Relaxed structures from a DFT study of the gas-phase ligand exchange HfH(CH3O)3 + BH3 → HfH2(CH3O)2 + BH2OCH3

They can include metastable forms and fragments. Learned potentials proposed many of the starting structures.

The reactants' complex (1 B, 3 C, 13 H, 1 Hf and 3 O atoms, singlet), relaxed in ωB97X-D3(BJ):
21
pbc="F F F"
Hf -0.096 -0.199 -0.111
C 3.203 -0.477 0.015
H 3.689 0.358 -0.519
H 3.522 -1.422 -0.457
H 3.558 -0.474 1.061
O 1.814 -0.35 -0.033
C -1.284 0.045 2.971
H -1.982 -0.785 3.174
H -1.828 0.996 3.107
H -0.469 0.003 3.715
O -0.773 -0.048 1.676
C -0.886 2.543 -1.794
H 0.021 3.067 -2.141
H -1.494 2.281 -2.677
H -1.469 3.238 -1.165
O -0.546 1.396 -1.074
H -1.883 -1.253 -0.813
B -1.015 -2.073 -1.172
H -0.226 -1.446 -1.906
H -1.483 -3.029 -1.713
H -0.372 -2.371 -0.146

An intermediate (1 B, 3 C, 13 H, 1 Hf and 3 O atoms, singlet), relaxed in ωB97X-D3(BJ):
21
pbc="F F F"
Hf 0.18 0.506 -0.141
C 3.426 0.207 0.396
H 4.029 0.493 -0.482
H 3.662 -0.838 0.658
H 3.711 0.855 1.242
O 2.062 0.341 0.11
C -1.299 2.366 2.154
H -1.972 1.736 2.759
H -0.531 2.798 2.817
H -1.888 3.189 1.716
O -0.703 1.606 1.14
C -1.493 -1.315 -2.399
H -1.02 -2.225 -2.802
H -1.369 -0.48 -3.103
H -2.563 -1.509 -2.225
O -0.873 -0.965 -1.174
H 0.058 1.52 -1.711
B -0.891 -1.944 0.002
H -0.247 -2.937 -0.25
H -0.26 -1.288 0.89
H -2.02 -2.118 0.404
